Computed values

- Ga2Nd (space group P6/mmm, no. 191), (0001) surface plane, terminated by 2 Ga over Nd: DFT (r2SCAN) WF 4.32 eV
- 2H-molybdenum sulfide selenide (space group P63mc, no. 186), Se-on-Mo antisite: r2SCAN+rVV10 with HSE06 band edges (remark: further charges may be stable) zero-phonon transition energy for hole capture by the q = -1 defect 0.71 eV, reorganisation energy λ for hole capture by a centre of charge -1 0.04 eV, photoluminescence peak energy for radiative recombination of a valence-band hole with the defect in charge state -1 0.67 eV, emission linewidth at room temperature for hole capture by the -1 charge state 0.10 eV
- columbite-type NiV2O6 (space group Pbcn), (100) surface, ending in O over V: r2SCAN+U surface formation energy 1.09 J/m2
- Sr2SmSbO6 (space group P21/c), Si on Sb's site: r2SCAN with HSE06 band edges (remark: further charges may be stable; 4f levels left out) (0/-) CTL above the VBM 1.63 eV, (0/-) CTL below the CBM 4.00 eV